Computed values

* C11H12BrClN2O2 [No. 2]: r2SCAN+rVV10 N 2p electron count per atom (filled states) 3.3, occupied N 2p band center relative to the valence band maximum -6.18 eV, Br 4p electron count per atom (filled states) 5.0, occupied Br 4p band center relative to the valence band maximum -1.98 eV, Cl 3p electron count per atom (filled states) 5.7, occupied Cl 3p band center relative to the valence band maximum -0.80 eV